First-principles data

Bi₂Cu₂O₂SSe [P4mm] by r2SCAN+D3(BJ) → conduction-band effective mass 0.27 m_e
ordered TiTa₀.₅Nb₀.₅NiSi₅ [I4/mmm] by HSE06 → theoretical band gap 0.00 eV
C₂H₈FN₄O₄P [Cc], uniaxial strain ∥ [001]: -0.5% by r2SCAN+rVV10 (remark: doubtful) → harmonic average of the effective mass of holes over crystal directions 9.287 m_e
AlCo₄Mn₃ [Cmmm], +0.75% equibiaxial strain in (001) by GAM → theoretical band gap 0.00 eV
CO₂ [Pbcn], external pressure of 3 GPa by r2SCAN+rVV10 (remark: doubtful) → harmonic average of the effective mass of holes over crystal directions 2.186 m_e
Pb₂BiScBa₂O₉ [Cmmm] by PBEsol → heat of formation -1.92 eV per atom
Ni₈RhW₂ [C2/m] by v2-sregTM → near-Fermi-level density of states (DOS, window half-width ≈ 0.4 eV) 0.963 states/eV per atom
CdAlF5 [Immm] by optB88-vdW → theoretical band gap 4.46 eV
In₂ZnGeN₄ [I-42m] by vdW-DF2 → volume per atom 14.7 Å^3/atom
AlMn [Pm-3m] by LDA → near-Fermi-level density of states (DOS, window half-width ≈ 0.2 eV) 1.116 states/eV per atom, mean Fermi velocity ⟨vF⟩ 2.673 10⁵ m/s, spin polarization near EF -82.17 %, largest atomic spin magnetic moment 1.722 μB; vs experimental value: AlMn (τ, P4/mmm): ordered moment = 1.94 μB (for Mn)
ZnN₆ [C2], -1% equibiaxial strain in (001) by PET-MAD-S 1.6+D3(BJ) (machine-learned potential) → volume per atom 13.7 Å^3/atom
Al₄CuCo [C2/m] by r2SCAN → volume per atom 13.3 Å^3/atom
TiSe₂ [R-3m] by MS-PBEl → near-Fermi-level density of states (DOS, window half-width ≈ 0.2 eV) 0.214 states/eV per atom, mean Fermi velocity ⟨vF⟩ 3.676 10⁵ m/s
ZrNb2WC4 [R3m] by r2SCAN+rVV10 → near-Fermi-level density of states (DOS, window half-width ≈ 0.2 eV) 0.311 states/eV per atom
C₆H₈O₄ [P1] by r2SCAN → harmonic average of the effective mass of holes over crystal directions 4.961 m_e
V2TaMn3 [P4/mmm] by PBEsol → theoretical density 10.09 g/cc, mean NN distance 2.499 Å, cell length a 2.905 Å, cell length c 8.729 Å, average of the 14 shortest interatomic distances from the V site 2.662 Å
GaAg₂Ca₃ [P4/mmm] by HISS → near-Fermi-level density of states (DOS, window half-width ≈ 0.2 eV) 0.530 states/eV per atom, isotropic shear modulus μ (Hill approximation) 20.03 GPa, Young's modulus (Voigt–Reuss–Hill average) 50.46 GPa, elastic stiffness coefficient c13 27.66 GPa, elastic stiffness coefficient c44 27.03 GPa, νH 0.260
ordered Cd₀.₂₅Hg₀.₂₅Zn₀.₅S [I-42m], uniaxial strain ∥ [001]: +1% by PBEsol → volume per atom 22.0 Å^3/atom
InGa4AlN6 [P3], -0.5% uniaxial strain along [0001] by r2SCAN → mean transverse strain ε_trans 0.106 %
SnGe5SeTe5 [Cm] by TASK → theoretical band gap 0.81 eV
Ga₇P₂As₄Sb [R3m], external pressure of 4 GPa by r2SCAN → theoretical band gap 0.30 eV
ordered LaCuAl₀.₅Ga₂.₅ [Amm2] by PET-OMat-S (machine-learned potential) → heat of formation -0.53 eV per atom
AlF2Br [C2/m] by HSE06+D3 → theoretical band gap 5.74 eV
Ga₄CdSb₄S [R3m] by r2SCAN → conduction-band effective mass 0.04 m_e